At the r2SCAN + T-matrix and Boltzmann transport level, C on Sn's site in rutile SnO2 (space group P42/mnm) (neutral, C relaxed off the site, like an interstitial beside a vacancy, 1e20 defects/cm³) (remark: this method missed its lab check) shows an average inverse relaxation time for phonon-defect scattering at 1.5 THz (mass term only) of 0.56 ns⁻¹, an average inverse relaxation time for phonon-defect scattering at 2 THz (mass term only) of 1.8 ns⁻¹, an average inverse relaxation time for phonon-defect scattering at 3 THz (mass term only) of 9.0 ns⁻¹, an average inverse relaxation time for phonon-defect scattering at 4 THz (mass term only) of 29 ns⁻¹, an average inverse relaxation time for phonon-defect scattering at 6 THz (mass term only) of 63 ns⁻¹ and an average inverse relaxation time for phonon-defect scattering at 8 THz (mass term only) of 38 ns⁻¹. According to HSE06 (partly with r2SCAN force constants) + T-matrix and Boltzmann transport, a N-on-O substitution in monoclinic gallium oxide (three-coordinate oxygen site (two Ga_tet neighbors), defect charge -1, electron–phonon scattering not included, 1 × 10²⁰ defects per cm³) (remark: the same calculation in r2SCAN missed its lab check on dopants that give free carriers; the longest shear waves are probably too slow) has an average inverse relaxation time for phonon-defect scattering at 1 THz (mass term only) of 5.9e-05 ns⁻¹. According to PBEsol (partly with r2SCAN force constants) + T-matrix and Boltzmann transport, substitutional Sn in diamond-cubic germanium (space group #227) (1 × 10²⁰ neutral defects per cubic centimeter) (remark: the same calculation in r2SCAN missed its lab check; the host's gap nearly or wholly closes in this functional) has an average inverse relaxation time for phonon-defect scattering at 0.5 THz (mass term only) of 0.0059 ns⁻¹, an average inverse relaxation time for phonon-defect scattering at 1 THz (mass term only) of 0.13 ns⁻¹, an average inverse relaxation time for phonon-defect scattering at 1.5 THz (mass term only) of 1.7 ns⁻¹, an average inverse relaxation time for phonon-defect scattering at 2 THz (mass term only) of 11 ns⁻¹, an average inverse relaxation time for phonon-defect scattering at 3 THz (mass term only) of 7.4 ns⁻¹ and an average inverse relaxation time for phonon-defect scattering at 4 THz (mass term only) of 2.9 ns⁻¹. At the HSE06 (partly with r2SCAN force constants) + T-matrix and Boltzmann transport level, a H-on-C substitution in 4H-silicon carbide (4H polytype, H displaced from the quasi-cubic C site, q = +1, defect density 1e20 cm^-3, without phonon-carrier scattering) (remark: the same calculation in r2SCAN missed its lab check on dopants that give free carriers; from a small supercell, whose images affect the defect strongly; rough, as an atom is too loosely held to be harmonic) shows an average inverse relaxation time for phonon-defect scattering at 2 THz (mass term only) of 0.010 ns⁻¹, an average inverse relaxation time for phonon-defect scattering at 3 THz (mass term only) of 0.052 ns⁻¹, an average inverse relaxation time for phonon-defect scattering at 4 THz (mass term only) of 0.16 ns⁻¹, an average inverse relaxation time for phonon-defect scattering at 6 THz (mass term only) of 0.80 ns⁻¹, an average inverse relaxation time for phonon-defect scattering at 8 THz (mass term only) of 2.7 ns⁻¹ and an average inverse relaxation time for phonon-defect scattering at 12 THz (mass term only) of 6.2 ns⁻¹. According to r2SCAN + T-matrix and Boltzmann transport, Cu on Al's site in α-Al2O3 (space group R-3c) (neutral, 2 unpaired electrons, 1e20 defects/cm³) (remark: this method missed its lab check; leaves out scattering by the defect's spin or reorientation) has an average inverse relaxation time for phonon-defect scattering at 2 THz (mass term only) of 0.15 ns⁻¹, an average inverse relaxation time for phonon-defect scattering at 3 THz (mass term only) of 0.94 ns⁻¹, an average inverse relaxation time for phonon-defect scattering at 4 THz (mass term only) of 4.4 ns⁻¹, an average inverse relaxation time for phonon-defect scattering at 6 THz (mass term only) of 80 ns⁻¹, an average inverse relaxation time for phonon-defect scattering at 8 THz (mass term only) of 84 ns⁻¹ and an average inverse relaxation time for phonon-defect scattering at 12 THz (mass term only) of 37 ns⁻¹. At the HSE06 (partly with r2SCAN force constants) + T-matrix and Boltzmann transport level, a Sb-on-B substitution in c-boron arsenide (1 × 10²⁰ neutral defects per cubic centimeter) (remark: the same calculation in r2SCAN missed its lab check; rough, as its electronic state depends on the k-points; rough, as an atom is too loosely held to be harmonic; the force constants are rough) shows an average inverse relaxation time for phonon-defect scattering at 1.5 THz (mass term only) of 0.60 ns⁻¹, an average inverse relaxation time for phonon-defect scattering at 2 THz (mass term only) of 2.5 ns⁻¹, an average inverse relaxation time for phonon-defect scattering at 3 THz (mass term only) of 35 ns⁻¹, an average inverse relaxation time for phonon-defect scattering at 4 THz (mass term only) of 130 ns⁻¹, an average inverse relaxation time for phonon-defect scattering at 6 THz (mass term only) of 37 ns⁻¹ and an average inverse relaxation time for phonon-defect scattering at 8 THz (mass term only) of 47 ns⁻¹. According to PBEsol (partly with r2SCAN force constants) + T-matrix and Boltzmann transport, H on Sb's site in zinc-blende GaSb (space group F-43m) (charge -2, H relaxed off the site, like an interstitial beside a vacancy, no free-carrier scattering, 1e20 defects/cm³) (remark: the same calculation in r2SCAN missed its lab check on dopants that give free carriers; from a small supercell, whose images affect the defect strongly; the host's gap nearly or wholly closes in this functional; rough, as an atom is too loosely held to be harmonic) has an average inverse relaxation time for phonon-defect scattering at 0.5 THz (mass term only) of 0.062 ns⁻¹, an average inverse relaxation time for phonon-defect scattering at 1 THz (mass term only) of 1.1 ns⁻¹, an average inverse relaxation time for phonon-defect scattering at 1.5 THz (mass term only) of 9.4 ns⁻¹, an average inverse relaxation time for phonon-defect scattering at 2 THz (mass term only) of 37 ns⁻¹ and an average inverse relaxation time for phonon-defect scattering at 3 THz (mass term only) of 21 ns⁻¹. At the HSE06 (partly with r2SCAN force constants) + T-matrix and Boltzmann transport level, In on B's site in zinc-blende BP (space group F-43m) (neutral, 1e20 defects/cm³) (remark: the same calculation in r2SCAN missed its lab check; from a small supercell, whose images affect the defect strongly) shows an average inverse relaxation time for phonon-defect scattering at 1.5 THz (mass term only) of 0.46 ns⁻¹, an average inverse relaxation time for phonon-defect scattering at 2 THz (mass term only) of 1.7 ns⁻¹, an average inverse relaxation time for phonon-defect scattering at 3 THz (mass term only) of 17 ns⁻¹, an average inverse relaxation time for phonon-defect scattering at 4 THz (mass term only) of 210 ns⁻¹, an average inverse relaxation time for phonon-defect scattering at 6 THz (mass term only) of 140 ns⁻¹ and an average inverse relaxation time for phonon-defect scattering at 8 THz (mass term only) of 77 ns⁻¹. According to HSE06 (partly with r2SCAN force constants) + T-matrix and Boltzmann transport, a Ti-on-Ga substitution in zinc-blende gallium arsenide (1×10²⁰ cm⁻³ of defects in the +1 charge state, neglecting phonon-carrier scattering) (remark: the same calculation in r2SCAN missed its lab check on dopants that give free carriers; from a small supercell, whose images affect the defect strongly) has an average inverse relaxation time for phonon-defect scattering at 0.5 THz (mass term only) of 0.0010 ns⁻¹, an average inverse relaxation time for phonon-defect scattering at 1 THz (mass term only) of 0.019 ns⁻¹, an average inverse relaxation time for phonon-defect scattering at 1.5 THz (mass term only) of 0.13 ns⁻¹, an average inverse relaxation time for phonon-defect scattering at 2 THz (mass term only) of 0.94 ns⁻¹, an average inverse relaxation time for phonon-defect scattering at 3 THz (mass term only) of 5.6 ns⁻¹ and an average inverse relaxation time for phonon-defect scattering at 4 THz (mass term only) of 0.87 ns⁻¹. At the r2SCAN + T-matrix and Boltzmann transport level, P on O's site in wurtzite ZnO (space group P63mc) (neutral, 1 unpaired electron, 1e20 defects/cm³) (remark: this method missed its lab check; leaves out scattering by the defect's spin or reorientation; the change in the bonds probably reaches beyond the atoms calculated; the longest shear waves are probably too slow) shows an average inverse relaxation time for phonon-defect scattering at 0.5 THz (mass term only) of 0.00063 ns⁻¹ and an average inverse relaxation time for phonon-defect scattering at 1 THz (mass term only) of 0.0092 ns⁻¹. According to PBEsol (partly with r2SCAN force constants) + T-matrix and Boltzmann transport, a F-on-P substitution in zinc-blende aluminum phosphide (space group #216) (neutral, off-site F, vacancy–interstitial-like, defect concentration 1×10²⁰ cm⁻³) (remark: the same calculation in r2SCAN missed its lab check) has an average inverse relaxation time for phonon-defect scattering at 1 THz (mass term only) of 0.0081 ns⁻¹, an average inverse relaxation time for phonon-defect scattering at 1.5 THz (mass term only) of 0.044 ns⁻¹, an average inverse relaxation time for phonon-defect scattering at 2 THz (mass term only) of 0.16 ns⁻¹, an average inverse relaxation time for phonon-defect scattering at 3 THz (mass term only) of 1.4 ns⁻¹, an average inverse relaxation time for phonon-defect scattering at 4 THz (mass term only) of 6.5 ns⁻¹ and an average inverse relaxation time for phonon-defect scattering at 6 THz (mass term only) of 12 ns⁻¹. According to PBEsol (partly with r2SCAN force constants) + T-matrix and Boltzmann transport, B on In's site in zinc-blende InP (space group F-43m) (neutral, 1e20 defects/cm³) (remark: the same calculation in r2SCAN missed its lab check) has an average inverse relaxation time for phonon-defect scattering at 0.5 THz (mass term only) of 0.046 ns⁻¹, an average inverse relaxation time for phonon-defect scattering at 1 THz (mass term only) of 0.82 ns⁻¹, an average inverse relaxation time for phonon-defect scattering at 1.5 THz (mass term only) of 5.5 ns⁻¹, an average inverse relaxation time for phonon-defect scattering at 2 THz (mass term only) of 27 ns⁻¹ and an average inverse relaxation time for phonon-defect scattering at 3 THz (mass term only) of 210 ns⁻¹. At the PBEsol (partly with r2SCAN force constants) + T-matrix and Boltzmann transport level, substitutional Ru in carbon (space group #227) (1 × 10²⁰ neutral defects per cubic centimeter) (remark: the same calculation in r2SCAN missed its lab check; from a small supercell, whose images affect the defect strongly) shows an average inverse relaxation time for phonon-defect scattering at 4 THz (mass term only) of 4.2 ns⁻¹, an average inverse relaxation time for phonon-defect scattering at 6 THz (mass term only) of 57 ns⁻¹, an average inverse relaxation time for phonon-defect scattering at 8 THz (mass term only) of 780 ns⁻¹, an average inverse relaxation time for phonon-defect scattering at 12 THz (mass term only) of 120 ns⁻¹, an average inverse relaxation time for phonon-defect scattering at 16 THz (mass term only) of 62 ns⁻¹ and an average inverse relaxation time for phonon-defect scattering at 24 THz (mass term only) of 79 ns⁻¹. According to HSE06 (partly with r2SCAN force constants) + T-matrix and Boltzmann transport, a C-on-B substitution in c-boron nitride (neutral charge state, 1 unpaired electron, defect concentration 1 × 10²⁰ cm⁻³) (remark: the same calculation in r2SCAN missed its lab check; leaves out scattering by the defect's spin or reorientation) has an average inverse relaxation time for phonon-defect scattering at 3 THz (mass term only) of 0.00020 ns⁻¹, an average inverse relaxation time for phonon-defect scattering at 4 THz (mass term only) of 0.00064 ns⁻¹, an average inverse relaxation time for phonon-defect scattering at 6 THz (mass term only) of 0.0035 ns⁻¹, an average inverse relaxation time for phonon-defect scattering at 8 THz (mass term only) of 0.012 ns⁻¹, an average inverse relaxation time for phonon-defect scattering at 12 THz (mass term only) of 0.085 ns⁻¹ and an average inverse relaxation time for phonon-defect scattering at 16 THz (mass term only) of 0.45 ns⁻¹. According to HSE06 (partly with r2SCAN force constants) + T-matrix and Boltzmann transport, a Mo-on-Ga substitution in alpha-gallium nitride (1×10²⁰ cm⁻³ of defects in the +3 charge state, neglecting phonon-carrier scattering) (remark: the same calculation in r2SCAN missed its lab check on dopants that give free carriers; from a small supercell, whose images affect the defect strongly) has an average inverse relaxation time for phonon-defect scattering at 1 THz (mass term only) of 0.0064 ns⁻¹, an average inverse relaxation time for phonon-defect scattering at 1.5 THz (mass term only) of 0.035 ns⁻¹, an average inverse relaxation time for phonon-defect scattering at 2 THz (mass term only) of 0.12 ns⁻¹, an average inverse relaxation time for phonon-defect scattering at 3 THz (mass term only) of 0.94 ns⁻¹, an average inverse relaxation time for phonon-defect scattering at 4 THz (mass term only) of 7.3 ns⁻¹ and an average inverse relaxation time for phonon-defect scattering at 6 THz (mass term only) of 11 ns⁻¹. According to PBEsol (partly with r2SCAN force constants) + T-matrix and Boltzmann transport, an Al-on-Ga substitution in indium gallium zinc oxide (space group #160) (ordered model, charge q = 0, n_def = 1×10²⁰ cm⁻³) (remark: the same calculation in r2SCAN missed its lab check; the real, disordered material conducts heat much less well) has an average inverse relaxation time for phonon-defect scattering at 0.5 THz (mass term only) of 0.0023 ns⁻¹, an average inverse relaxation time for phonon-defect scattering at 1 THz (mass term only) of 0.034 ns⁻¹, an average inverse relaxation time for phonon-defect scattering at 1.5 THz (mass term only) of 0.17 ns⁻¹, an average inverse relaxation time for phonon-defect scattering at 2 THz (mass term only) of 0.48 ns⁻¹, an average inverse relaxation time for phonon-defect scattering at 3 THz (mass term only) of 1.1 ns⁻¹ and an average inverse relaxation time for phonon-defect scattering at 4 THz (mass term only) of 4.2 ns⁻¹. At the HSE06 (partly with r2SCAN force constants) + T-matrix and Boltzmann transport level, Cr on Si's site in beta-Si3N4 (space group P63/m) (neutral, 2 unpaired electrons, 1e20 defects/cm³) (remark: the same calculation in r2SCAN missed its lab check; leaves out scattering by the defect's spin or reorientation; this method makes the pure crystal's conductivity far too high) shows an average inverse relaxation time for phonon-defect scattering at 2 THz (mass term only) of 0.10 ns⁻¹, an average inverse relaxation time for phonon-defect scattering at 3 THz (mass term only) of 0.75 ns⁻¹, an average inverse relaxation time for phonon-defect scattering at 4 THz (mass term only) of 2.1 ns⁻¹, an average inverse relaxation time for phonon-defect scattering at 6 THz (mass term only) of 20 ns⁻¹, an average inverse relaxation time for phonon-defect scattering at 8 THz (mass term only) of 37 ns⁻¹ and an average inverse relaxation time for phonon-defect scattering at 12 THz (mass term only) of 29 ns⁻¹. At the r2SCAN + T-matrix and Boltzmann transport level, Rh on Si's site in diamond cubic Si (space group Fd-3m) (charge +1, no free-carrier scattering, 1e20 defects/cm³) (remark: this method missed its lab check on dopants that give free carriers) shows an average inverse relaxation time for phonon-defect scattering at 1 THz (mass term only) of 0.22 ns⁻¹, an average inverse relaxation time for phonon-defect scattering at 1.5 THz (mass term only) of 1.4 ns⁻¹, an average inverse relaxation time for phonon-defect scattering at 2 THz (mass term only) of 7.0 ns⁻¹, an average inverse relaxation time for phonon-defect scattering at 3 THz (mass term only) of 210 ns⁻¹, an average inverse relaxation time for phonon-defect scattering at 4 THz (mass term only) of 93 ns⁻¹ and an average inverse relaxation time for phonon-defect scattering at 6 THz (mass term only) of 55 ns⁻¹. At the HSE06 (partly with r2SCAN force constants) + T-matrix and Boltzmann transport level, C on Ga's site in zinc-blende GaP (space group F-43m) (charge -1, C relaxed off the site, no free-carrier scattering, 1e20 defects/cm³) (remark: the same calculation in r2SCAN missed its lab check on dopants that give free carriers; from a small supercell, whose images affect the defect strongly) shows an average inverse relaxation time for phonon-defect scattering at 0.5 THz (mass term only) of 0.0059 ns⁻¹, an average inverse relaxation time for phonon-defect scattering at 1 THz (mass term only) of 0.097 ns⁻¹, an average inverse relaxation time for phonon-defect scattering at 1.5 THz (mass term only) of 0.52 ns⁻¹, an average inverse relaxation time for phonon-defect scattering at 2 THz (mass term only) of 1.8 ns⁻¹ and an average inverse relaxation time for phonon-defect scattering at 3 THz (mass term only) of 14 ns⁻¹. At the r2SCAN + T-matrix and Boltzmann transport level, Sn on As's site in zinc-blende AlAs (space group F-43m) (charge -1, no free-carrier scattering, 1e20 defects/cm³) (remark: this method missed its lab check on dopants that give free carriers) shows an average inverse relaxation time for phonon-defect scattering at 0.5 THz (mass term only) of 0.0055 ns⁻¹, an average inverse relaxation time for phonon-defect scattering at 1 THz (mass term only) of 0.11 ns⁻¹, an average inverse relaxation time for phonon-defect scattering at 1.5 THz (mass term only) of 0.80 ns⁻¹, an average inverse relaxation time for phonon-defect scattering at 2 THz (mass term only) of 5.1 ns⁻¹, an average inverse relaxation time for phonon-defect scattering at 3 THz (mass term only) of 24 ns⁻¹ and an average inverse relaxation time for phonon-defect scattering at 4 THz (mass term only) of 15 ns⁻¹. At the r2SCAN + T-matrix and Boltzmann transport level, a Ba-on-Al substitution in wurtzite aluminum nitride (1×10²⁰ cm⁻³ of defects in the -1 charge state, neglecting phonon-carrier scattering) (remark: this method missed its lab check on dopants that give free carriers) shows an average inverse relaxation time for phonon-defect scattering at 2 THz (mass term only) of 2.9 ns⁻¹, an average inverse relaxation time for phonon-defect scattering at 3 THz (mass term only) of 30 ns⁻¹, an average inverse relaxation time for phonon-defect scattering at 4 THz (mass term only) of 310 ns⁻¹, an average inverse relaxation time for phonon-defect scattering at 6 THz (mass term only) of 120 ns⁻¹, an average inverse relaxation time for phonon-defect scattering at 8 THz (mass term only) of 58 ns⁻¹ and an average inverse relaxation time for phonon-defect scattering at 12 THz (mass term only) of 72 ns⁻¹. According to PBEsol (partly with r2SCAN force constants) + T-matrix and Boltzmann transport, a Be-on-Si substitution in zinc-blende Ge0.5Si0.5 (ordered structure, -2 charge state, defect concentration 1×10²⁰ cm⁻³, electron-phonon scattering neglected) (remark: the same calculation in r2SCAN missed its lab check on dopants that give free carriers; the change in the bonds probably reaches beyond the atoms calculated; the real, disordered material conducts heat much less well) has an average inverse relaxation time for phonon-defect scattering at 0.5 THz (mass term only) of 0.00082 ns⁻¹, an average inverse relaxation time for phonon-defect scattering at 1 THz (mass term only) of 0.014 ns⁻¹, an average inverse relaxation time for phonon-defect scattering at 1.5 THz (mass term only) of 0.077 ns⁻¹, an average inverse relaxation time for phonon-defect scattering at 2 THz (mass term only) of 0.36 ns⁻¹, an average inverse relaxation time for phonon-defect scattering at 3 THz (mass term only) of 4.3 ns⁻¹ and an average inverse relaxation time for phonon-defect scattering at 4 THz (mass term only) of 4.6 ns⁻¹.